{"compound": "(11-20) BaIrPdO6 surface", "space_group": "P312", "system": "10.5 Å film", "method": "r2SCAN meta-GGA", "net spin moment [μ_B/atom]": 0.03}
{"compound": "Co2AgAl", "space_group": "P3m1", "system": "(11-20) surface, 4.0 Å film", "method": "HSE06 hybrid DFT", "net spin moment [μ_B/atom]": 1.03}
{"compound": "(1 1 0) Ti5CrRh4 surface", "space_group": "P4/mmm", "system": "8.4 Å film", "method": "GGA-PBEsol", "net spin moment [μ_B/atom]": 0.14}
{"compound": "TlNiGaF6", "space_group": "P312", "system": "(11-20) surface, 7.8 Å film", "method": "HISS", "net spin moment [μ_B/atom]": 0.22}
{"compound": "Sr3EuMg4Bi8", "space_group": "Amm2", "method": "GGA-PBEsol", "net spin moment [μ_B/atom]": 0.43}
{"compound": "(11-20) TaFeGe surface", "space_group": "P6_3mc", "system": "4.1 Å film", "method": "HSE06 hybrid DFT", "net spin moment [μ_B/atom]": 0.95}
{"compound": "(11-20) RuCoNi2 surface", "space_group": "R-3m", "system": "7.6 Å film", "method": "HSE06 hybrid DFT", "net spin moment [μ_B/atom]": 1.25}
{"compound": "FeSeO4", "space_group": "Pmn2_1", "method": "GGA-PBEsol", "remark": "not the ground state", "net spin moment [μ_B/atom]": 0.67}
{"compound": "(0 0 1) NiCu surface", "space_group": "C2/m", "system": "8.5 Å film", "method": "r2SCAN meta-GGA", "net spin moment [μ_B/atom]": 0.25}
{"compound": "(0 1 0) RuCo2Ni2Al5 surface", "space_group": "Amm2", "system": "4.0 Å film", "method": "r2SCAN meta-GGA", "net spin moment [μ_B/atom]": 0.32}
{"compound": "YCo2Zn", "space_group": "R3m", "method": "DFT-LDA", "net spin moment [μ_B/atom]": 0.21}
{"compound": "(0 0 1) Mn4CuS8 surface", "space_group": "F-43m", "system": "9.2 Å film", "method": "r2SCAN meta-GGA", "remark": "not the ground state", "net spin moment [μ_B/atom]": 1.00}